Within HSE06, Rh on Zn's site in wurtzite ZnO in P63mc (charge +1, spin 1, about C3v symmetry, nucleus: Zn with 4 O at 1.96 to 1.97 Å, 3.34 Å from the atom with the most spin, mean of 6 alike) (remark: the isotropic part lacks core polarization) is found to have a principal component of A(⁶⁷Zn) with the smallest absolute value of 0.13 MHz, a middle ⁶⁷Zn A-tensor principal value (ordered by magnitude) of 0.94 MHz and a largest-magnitude principal value of the ⁶⁷Zn hyperfine tensor of 1.69 MHz.